Simulation summary

Crystal  Space group  Case  Theory  Remark  Result  lab value
RhCu5  No. 164  -  PBEsol+DMFT  -  largest long-lived d-shell local moment in the paramagnetic state 0.165 μ_B; instantaneous d-shell moment (maximum over sites) 1.228 μ_B; quasiparticle mass renormalisation 1.149  -
Nb  No. 227  -  GGA-PBEsol  -  mean density of states in a window of roughly ±0.2 eV centred on EF 0.990 states/eV per atom; modulus of rigidity (Hill average) 49.11 GPa; VRH-averaged elastic modulus E 135.2 GPa; energy relative to bcc 179.2 meV per atom; Poisson's ratio (Voigt–Reuss–Hill average) 0.376; longitudinal acoustic velocity (polycrystalline average) 5.405 km/s  Nb (Im-3m): Young's modulus 103 GPa; Nb (bcc, Im-3m): shear modulus 37.5 GPa (polycrystal, 298 K), Poisson's ratio 0.39, longitudinal speed of sound 5.1 km/s (293 K)
La2Ru4GeSb3  No. 115  -  GGA-PBEsol  -  heat of formation -0.5 eV atom⁻¹  -
Ni9AuSn2  P4/mmm  -  r²SCAN  doubtful  heat of formation 0.0 eV atom⁻¹  -
Co5Al4  I4/mmm  -4.5% biaxial strain in the (001) plane  GGA-PBEsol  -  total magnetic moment per atom 0.4 Bohr magnetons per atom  -
Ir4AgCu  No. 38  -  r²SCAN  -  heat of formation 0.3 eV atom⁻¹  -
ZnAlSbS  No. 160  in the unit cell of CdAlSbS  HSEsol  -  calculated band gap 0.5 eV  -
NaHgBr3  No. 221  -  r²SCAN  -  calculated band gap 0.0 eV  -